Simulation summary

formula; symmetry; functional; absorption cross section per unit volume of a small sphere in water from 400 to 700 nm [μm²/μm³]; absorption cross section per unit volume of a small sphere in water from 700 to 1350 nm [μm²/μm³]
Ta2NbRu3; Pmma; r2SCAN; 7.8; 3.6
Sc3Ru; Immm; r2SCAN; 15; 6.4
Ba2LaAu6; P6/mmm; r2SCAN; 25; 9.3
Hf2Pd3Zn2; C2/m; r2SCAN; 21; 5.7
Mg5AgAu2; Pbam; r2SCAN; 13; 1.5
SrMg7Ag5; Imm2; r2SCAN; 24; 1.6
FeCoRh2; I-4m2; r2SCAN; 10; 3.3
ScCu2P2; P-3m1; r2SCAN; 15; 13
SrCuSi; P-6m2; r2SCAN; 39; 2.9
La2Ir4ZnSi3; P-4m2; r2SCAN; 14; 4.9
Mg4Rh2PdAg; R-3m; r2SCAN; 24; 5.6
La2CoInGa; P4/mmm; r2SCAN; 19; 5.1